We ran CHGNet 0.3.0 (machine-learned potential) on LiNbO3-type LiTaO3 and found that its K0 is 106 GPa. In experiments on it, the bulk modulus is 126.36 GPa (trigonal, 298 K, adiabatic, Hill average of single-crystal elastic constants).

We ran PBEsol on the (001) facet of epsilon-FeSi (6.7 Å thick layer) (remark: doubtful: it includes the strain energy of another functional's geometry) and found that its surface energy per unit area is 2.72 J m⁻².

We ran LAK on Mg4AsBr3Cl2 [P31m] and found that its computed largest energy gap near the Fermi level is 2.871 eV and its computed gap between the highest occupied and lowest unoccupied levels is 2.871 eV.

We ran PBEsol on the (100) facet of Y2Ni2Al [Immm] (6.2 Å thick layer) and found that its DOS within ~0.2 eV of EF is 0.847 states/eV per atom.

When SrLaFe2O6 [R32] is calculated with PBEsol, the unit-cell parameter a is 5.377 angstrom and the lattice parameter c is 13.12 angstrom.

We ran PBE+D3(BJ) on the (11-20) facet of SnAl2 [P6_222] (11.2 Å thick layer) and found that its work function Φ is 4.15 eV.

When Si4Ge3C [P-43m] is calculated with PBEsol, the K0 is 100 GPa.

We ran MACE-MPA-0+D3(BJ) (machine-learned potential) on MgZnSiO4 [I2_12_12_1] and found that its K0 is 104 GPa.